With GGA-PBE, we obtain for a (010) slab of Ta2NbTe6 [Cm] (film thickness 3.6 Å) a workfunction of 4.76 eV.
With GGA-PBEsol, we obtain for a (0001) slab of 4H-Ag [P63/mmc] (film thickness 16.9 Å) a workfunction of 4.52 eV. As measured, Ag (Fm-3m) has a work function of 4.7 eV (clean surface).
With rVV10, we obtain for a sheet of In2SbBi [P4mm] (2 monolayers) a workfunction of 4.86 eV.
Calculations on the (0001) surface of hcp Au [P63/mmc] (17.1 Å film) with r²SCAN yield a workfunction of 5.22 eV. Experiment gives Au (phase not stated) a work function of 5.2 eV (approximate, single charged micrograin, Fowler-Nordheim field emission).